Calculations on one HF molecule in non-crystalline SiOCN with 11 atom % H (represented by Si40O40N18C10H14) (lowest-energy interstitial site of one cell, centre 1.83 Å from the nearest pristine host atom, shortest contact with the host H···N 1.45 Å) with rev-vdW-DF2 on r2SCAN+rVV10 geometries (remark: not checked against measurements; the glass is a bond-switching model; for the intact gas, which may also react with the glass) yield an E_sol (vs. free gas, < 0 if bound) of -0.75 eV. With r2SCAN-D4/SMD//B3LYP-D4, we obtain for the formation of AlBr(OH)2(H2O) and SbH3 from HBr and Al(OH)2(SbH2)(H2O) in aqueous solution (pure water as a continuum only, non-dissociated solutes at 1 mol/L) (remark: checked against only a few measurements) a ΔG_rxn at 25 °C of -123.1 kJ mol⁻¹. Calculations on the surface reaction CH2NH2_ads → CHNH2_ads + H_ads on single-crystal Rh(111) with harmonic transition-state theory on RPBE//rev-vdW-DF2 yield a log10 k_fwd (s⁻¹) at 200 °C of 7.5, a log10 k_fwd (s⁻¹) at 300 °C of 8.4, a log10 k_fwd (s⁻¹) at 400 °C of 9.0 and a base-10 logarithm of the per-site reverse rate constant in s⁻¹ at 300 °C and unit coverages of 7.8. Calculations on Al in place of Ga with additional F near the interface of amorphous SiO2 atop amorphous InGaZnO4 in model 2 (4.1 Å from interface 1 on the amorphous InGaZnO4 side) with r2SCAN meta-GGA (remark: one site in one model; the glass itself may hold the carrier; includes a wider rearrangement of the stack; the same calculation in HSE06 missed its lab check) yield a (+1/-1) charge transition level above the a-InGaZnO4 VBM of 0.20 eV.